r2SCAN+rVV10 run on polar Pca2₁ Hf0.25Zr0.75O2 containing Mg on 3.12% of cation sites together with compensating O-site vacancies on 1.56% of O sites, σ = 0, Zr24Hf7MgO63 SQS (one configuration), lowest path found for P reversal of 32 f.u., no constraint on the path finished: transition-state cell volume normalized per cation site = 33.61 Å^3, calculated band gap (at the transition state) = 4.5 eV
r2SCAN+rVV10 run on polar orthorhombic (Pca21) HfO2 with Mg on 6.25% of the cation sites and Nb on 12.5% of the cation sites, stress-free, one quasi-random Hf26Nb4Mg2O64 cell, lowest unconstrained path found for polarization reversal in 32 formula units finished: transition-state cell volume normalized per cation site = 32.86 Å^3, calculated band gap (at the transition state) = 3.3 eV
r2SCAN+rVV10 run on cerium-doped ZrO2 in the polar Pca2_1 phase, Ce on 12.5% of cation sites, ε = 0% (biaxial), (001) film, Zr28Ce4O64 SQS supercell, uniform P reversal, spacer and polar layers trading places finished: transition-state cell volume normalized per cation site = 34.89 Å^3, calculated band gap (at the transition state) = 2.5 eV
r2SCAN+rVV10 run on antipolar orthorhombic (Pbca) HfO2 with N on 1.56% of the anion sites and H on 1.56% of the anion sites, relaxed lattice, Hf32O62NH simulation cell finished: cell volume divided by the number of cation sites = 32.91 Å^3